Calculated properties

Calculations on the As-H pair (As<sub>Si</sub>–H<sub>i</sub>) in alpha-quartz SiO<sub>2</sub> (charge 0, C1 symmetry, local vibrational mode: the 4th highest of 4, in a phonon gap) with r²SCAN (remark: may lie within the host's longitudinal optical band) yield a proportion of the vibrational mode's kinetic energy localised on the hydrogen of the defect of 0.27, a fraction of the mode's kinetic energy on a nearby O atom (larger contribution of 2 such atoms) of 0.17, a fraction of the mode's kinetic energy on a nearby Si atom (larger contribution of 2 such atoms) of 0.12, a modal KE fraction (O neighbour, 0.97 Å from defect H) of 0.11, a modal KE fraction (nearby O, lower value of 2) of 0.10 and a modal KE fraction (nearby Si, lower value of 2) of 0.06.
Calculations on the Mg-Si pair (Mg<sub>Hf</sub>–Si<sub>Hf</sub>) in monoclinic HfO<sub>2</sub> (charge -2, C1 symmetry, local vibrational mode: the 2nd highest of 2, mainly a stretch of O-Si) with r²SCAN (remark: may lie within the host's longitudinal optical band) yield a modal KE fraction (O neighbour, 1.65 Å from defect Si) of 0.54, a proportion of the vibrational mode's kinetic energy localised on the silicon of the defect of 0.16, a modal KE fraction (O neighbour, 1.64 Å from defect Si) of 0.16 and a modal KE fraction (O neighbour, 1.69 Å from defect Si) of 0.05.
With r²SCAN, we obtain for the C-H pair (C<sub>Al</sub>–H<sub>i</sub>) in α-Al<sub>2</sub>O<sub>3</sub> (No. 167) (charge 0, C3 symmetry, local vibrational mode: the 3rd highest of 4) a proportion of the vibrational mode's kinetic energy localised on the carbon of the defect of 0.55, a modal KE fraction (O neighbour, 1.44 Å from defect C) of 0.13, a proportion of the vibrational mode's kinetic energy carried by an O neighbour 1.45 Å away from the C of the defect (greater share of 2 such neighbours) of 0.12, a kinetic energy distribution (KED) fraction for the more weakly contributing of 2 O atoms located 1.45 Å from the defect C of 0.12, a proportion of the vibrational mode's kinetic energy localised on the hydrogen of the defect of 0.04 and an angle between the c axis and the displacement of the defect C atom of 2 degrees.
Calculations on P on Si's site next to interstitial O in 4H-SiC (P63mc) (4H polytype, charge +1, C1 symmetry, local vibrational mode: the 3rd highest of 3 found about its light atoms, mostly of atoms other than the defect's O and P, in a phonon gap) with r²SCAN (remark: the defect has a further local mode, which wasn't calculated) yield a mode KE fraction on one C (1.40 Å from defect O) of 0.33, a mode KE fraction on one C (1.81 Å from defect P) of 0.23, a mode KE fraction on one C (1.82 Å from defect P) of 0.14, a mode KE fraction on one Si (1.99 Å from defect O) of 0.06 and a mode KE fraction on one C (1.79 Å from defect P) of 0.03.
With r²SCAN, we obtain for interstitial H (H<sub>i</sub>) in zinc-blende ZnSe (charge +1, C3v symmetry, local vibrational mode: the highest of 2, mainly a stretch of Se-H) a proportion of the vibrational mode's kinetic energy localised on the hydrogen of the defect of 0.99 and an angle between ⟨111⟩ and the displacement of the defect H atom of 0 degrees.
Calculations on As on C's site next to interstitial C in C (Fd-3m) (charge 0, Cs symmetry, local vibrational mode: the 4th highest of 4 found about its light atoms) with r²SCAN (remark: the defect's name may not fit its relaxed structure; the defect has a further local mode, which wasn't calculated) yield a normalized kinetic energy distribution (KED) weight of the C atom contributing most to the mode out of 4 nearby of 0.22, a fraction of the mode's kinetic energy on a nearby C atom (2nd largest contribution among 4 such atoms) of 0.22, a proportion of the vibrational mode's kinetic energy localised on the carbon of the defect of 0.17, a proportion of the vibrational mode's kinetic energy localised on one carbon atom 1.44 Å from the defect's carbon of 0.16, a proportion of the vibrational mode's kinetic energy localised on one carbon atom 1.45 Å from the defect's carbon of 0.05 and a fractional contribution of a nearby carbon atom to the kinetic energy of the mode (3rd highest of 4 such contributions) of 0.05.
Calculations on the Al-H pair (Al<sub>Ga</sub>–H<sub>i</sub>) in monoclinic InGaZnO<sub>4</sub> (No. 10) (Ga and Zn ordered in rows, charge +1, C1 but nearly Cs symmetry, local vibrational mode: the highest of 4, mainly a stretch of O-H) with r²SCAN yield a proportion of the vibrational mode's kinetic energy localised on the hydrogen of the defect of 0.95 and a modal KE fraction (O neighbour, 0.97 Å from defect H) of 0.05.
With r²SCAN, we obtain for the N-N pair (N<sub>i</sub>–N<sub>i</sub>) in c-Si (charge 0, C2h symmetry, local vibrational mode: the 4th highest of 8, shared by the defect's N and N) a mode kinetic energy fraction on one of the two defect N atoms of 0.36, a mode kinetic energy fraction on the second of the defect's two N atoms of 0.36, a fraction of the mode's kinetic energy on a Si atom 1.73 Å from the defect's N atom (larger fraction of 2 such atoms) of 0.13, a lesser of the fractional contributions to the mode kinetic energy from the 2 Si neighbours 1.73 Å away from the N of the defect of 0.13 and an angle between ⟨100⟩ and the displacement of one of the two N atoms in the defect of 24 degrees.
With r²SCAN, we obtain for C on N's site next to C on Si's site in β-Si3N4 (P63/m) (charge 0, Cs symmetry, local vibrational mode: the 2nd highest of 3, mainly a stretch of N-C, in a phonon gap) (remark: may lie within the host's longitudinal optical band) a proportion of the vibrational mode's kinetic energy carried by an N neighbour 1.55 Å away from the C of the defect (greater share of 2 such neighbours) of 0.35, a kinetic energy distribution (KED) fraction for the more weakly contributing of 2 N atoms located 1.55 Å from the defect C of 0.16, a mode KE fraction carried by the defect C closest to N of 0.15 and a mode kinetic energy fraction on the defect C closest to C of 0.02.
With r²SCAN, we obtain for interstitial H (H<sub>i</sub>) in rock-salt MgO (charge -1, Td symmetry, local vibrational mode: the only one, 3-fold degenerate) a proportion of the vibrational mode's kinetic energy localised on the hydrogen of the defect of 0.97.
Calculations on S on As's site next to Si on As's site in zinc-blende GaAs (F-43m) (charge 0, Cs symmetry, local vibrational mode: the 2nd highest of 3) with r²SCAN yield a proportion of the vibrational mode's kinetic energy localised on the silicon of the defect of 0.79, a mode KE fraction on one Ga at 2.37 Å from defect Si (max. of 3 values) of 0.10, a fraction of the mode's kinetic energy on a Ga atom 2.37 Å from the defect's Si atom (2nd largest fraction among 3 such atoms) of 0.04, a fraction of the mode's kinetic energy on a Ga atom 2.37 Å from the defect's Si atom (3rd largest fraction among 3 such atoms) of 0.04 and an angle between ⟨100⟩ and the displacement of the defect Si atom of 18 degrees.
With r²SCAN, we obtain for the Hf-H pair (Hf<sub>Ga</sub>–H<sub>i</sub>) in beta-Ga<sub>2</sub>O<sub>3</sub> (charge 0, at a 6-fold site of Ga, Cs symmetry, local vibrational mode: the highest of 3) a proportion of the vibrational mode's kinetic energy localised on the hydrogen of the defect of 0.95, a proportion of the vibrational mode's kinetic energy carried by an O neighbour 2.14 Å away from the H of the defect (greater share of 2 such neighbours) of 0.02 and a kinetic energy distribution (KED) fraction for the more weakly contributing of 2 O atoms located 2.14 Å from the defect H of 0.02.
Calculations on the B-H pair (B<sub>Si</sub>–H<sub>i</sub>) in sinoite (Si<sub>2</sub>N<sub>2</sub>O) (charge 0, C1 symmetry, local vibrational mode: the highest of 2, mainly a stretch of O-H) with r²SCAN yield a proportion of the vibrational mode's kinetic energy localised on the hydrogen of the defect of 0.94 and a modal KE fraction (O neighbour, 0.96 Å from defect H) of 0.06.
With r²SCAN, we obtain for B on Ge's site in zinc-blende SiGe (F-43m) (an ordered alloy, charge -1, Td symmetry, local vibrational mode: the highest of 2, 3-fold degenerate) a proportion of the vibrational mode's kinetic energy localised on the boron of the defect of 0.81, a mode KE fraction on one Si at 2.10 Å from defect B (max. of 4 values) of 0.05, a fraction of the mode's kinetic energy on a Si atom 2.10 Å from the defect's B atom (2nd largest fraction among 4 such atoms) of 0.05, a fraction of the mode's kinetic energy on a Si atom 2.10 Å from the defect's B atom (3rd largest fraction among 4 such atoms) of 0.05 and a mode KE fraction on one Si at 2.10 Å from defect B (4th highest of 4 values) of 0.05.
With r²SCAN, we obtain for the N-Si pair (N<sub>Ge</sub>–Si<sub>Ge</sub>) in α-Ge (at the measured lattice, charge 0, Cs symmetry, local vibrational mode: the highest of 5, shared by the defect's Si and N) a proportion of the vibrational mode's kinetic energy localised on the nitrogen of the defect of 0.75, a proportion of the vibrational mode's kinetic energy localised on the silicon of the defect of 0.24 and an angle between ⟨111⟩ and the displacement of the defect N atom of 16 degrees.
With r²SCAN, we obtain for the Ta-H pair (Ta<sub>Hf</sub>–H<sub>i</sub>) in monoclinic ordered Hf<sub>0.5</sub>Zr<sub>0.5</sub>O<sub>2</sub> (No. 7) (polar orthorhombic phase, Hf and Zr in alternate (001) planes, charge -2, C1 symmetry, local vibrational mode: the highest of 3) a proportion of the vibrational mode's kinetic energy localised on the hydrogen of the defect of 0.99.
Calculations on substitutional Al on the Si site (Al<sub>Si</sub>) in tetragonal HfSiO<sub>4</sub> (No. 141) (charge -1, D2d symmetry, local vibrational mode: the only one, 2-fold degenerate, in a phonon gap) with r²SCAN yield a proportion of the vibrational mode's kinetic energy localised on the aluminum of the defect of 0.19, a fractional contribution to the mode's kinetic energy from the largest contributor of 4 oxygen atoms 1.73 Å from the defect's aluminum of 0.16, a KE(O)/KE(mode) for O at 1.73 Å from defect Al (2nd highest ratio of 4 such atoms) of 0.16, a kinetic energy distribution (KED) fraction for the 3rd most contributing of 4 O atoms located 1.73 Å from the defect Al of 0.16 and a mode kinetic energy fraction on the 4th largest contributor of the 4 O neighbours 1.73 Å from the defect's Al of 0.16.
With r²SCAN, we obtain for the H-H pair (H<sub>i</sub>–H<sub>i</sub>) in cubic BAs (No. 216) (charge 0, C3v symmetry, local vibrational mode: the 3rd highest of 6, a bend or wag of H across its bond to B, 2-fold degenerate) (remark: the cell may be too small) a mode KE fraction carried by the defect H closest to B of 0.98.
Calculations on N on O's site next to N on O's site in monoclinic ZrO2 (P21/c) (charge +3, at a 3-fold site of O, C1 symmetry, local vibrational mode: the only one, mainly a stretch of N-N) with r²SCAN yield a mode kinetic energy fraction on one of the two defect N atoms of 0.50 and a mode kinetic energy fraction on the second of the defect's two N atoms of 0.50.
With r²SCAN, we obtain for the F-H pair (F<sub>O</sub>–H<sub>i</sub>) in zircon-type ZrSiO<sub>4</sub> (charge -1, C1 symmetry, local vibrational mode: the highest of 4, mainly a stretch of Si-H) a proportion of the vibrational mode's kinetic energy localised on the hydrogen of the defect of 0.97, a mode KE fraction on one Si (1.46 Å from defect H) of 0.03 and an angle between the c axis and the displacement of the defect H atom of 75 degrees.
Calculations on the H-O pair (H<sub>i</sub>–O<sub>i</sub>) in c-In<sub>2</sub>O<sub>3</sub> (charge -1, C3 symmetry, local vibrational mode: the highest of 5, mainly a stretch of O-H) with r²SCAN yield a proportion of the vibrational mode's kinetic energy localised on the hydrogen of the defect of 0.94, a proportion of the vibrational mode's kinetic energy localised on the oxygen of the defect of 0.06 and an angle between ⟨111⟩ and the displacement of the defect H atom of 0 degrees.
Calculations on the Si-vacancy pair (Si<sub>Al</sub>–V<sub>Al</sub>) in wurtzite AlN (charge -1, C1 symmetry, local vibrational mode: the only one, mainly a stretch of N-Si) with r²SCAN yield a modal KE fraction (N neighbour, 1.68 Å from defect Si) of 0.68, a proportion of the vibrational mode's kinetic energy localised on the silicon of the defect of 0.22 and an angle between the c axis and the displacement of the defect Si atom of 68 degrees.
With r²SCAN, we obtain for Cu on Zn's site next to interstitial H in wurtzite ZnO (P63mc) (charge +1, Cs symmetry, local vibrational mode: the highest of 4, mainly a stretch of O-H) a proportion of the vibrational mode's kinetic energy localised on the hydrogen of the defect of 0.94, a modal KE fraction (O neighbour, 0.97 Å from defect H) of 0.06 and an angle between the c axis and the displacement of the defect H atom of 68 degrees.
Calculations on the Li-Li pair (Li<sub>Ga</sub>–Li<sub>i</sub>) in wurtzite GaN (No. 186) (charge -1, Cs symmetry, local vibrational mode: the 7th highest of 9 found about its light atoms, mostly of atoms other than the defect's Li and Li, in a phonon gap) with r²SCAN (remark: further local modes may be missing) yield a modal KE fraction (N neighbour, 1.85 Å from defect Li) of 0.04.